Calculations on tetragonal Ru1 Y1 Zn2 (I4/mmm) with r2SCAN yield an energy of formation of -0.3 eV per atom.
Calculations on rhombohedral Hg1 Mg3 S2 Te2 (R3m) with PBEsol yield a volume of 28 Å³ per atom.
With HSE06, we obtain for triclinic O12 Sc5 W1 Y1 (P1) (+2% biaxial strain in the (001) plane, other dimensions held) a theoretical band gap of 4.7 eV.
Calculations on TaNbRh4Al6 (I4/mmm) with HISS yield a volume of 14 Å³ per atom.
Calculations on tetragonal As2 Cd1 Li2 Mg1 (P-4m2) with r2SCAN yield an energy of formation of -0.8 eV per atom.
With r2SCAN, we obtain for Cd2HgSTe2 (I-4m2) a volume of 32 Å³ per atom.
With PET-OMAD-S (machine-learned potential), we obtain for trigonal Al1 As6 In5 (P-31m) a bulk modulus of 66 GPa.
As measured, WS2 (R3m) has a smallest direct gap of 2.06 eV (3R, 77 K, A exciton transition energy, exciton binding not added). With LDA, we obtain for 3R-WS2 (R3m) a theoretical smallest direct gap of 1.912 eV.
Calculations on BSH (P21/m) (on the lattice of BSF) with rev-vdW-DF2 yield a lowest optical phonon at the zone centre (negative if imaginary) of 70.46 cm⁻¹.
With PBEsol, we obtain for cubic ordered InP0.75Sb0.25 (P-43m) an energy of formation of -0.1 eV per atom.
Calculations on rhombohedral F6 Fe1 Rb1 (R-3m) with vdW-DF2 yield a largest spin moment on one atom of 2.406 μB.
Calculations on rhombohedral Ir1 Sr1 Zn2 (R3m) (-1.5% biaxial strain in the (0001) plane) with r2SCAN (remark: without LO-TO splitting) yield a top optical phonon of 245 cm⁻¹.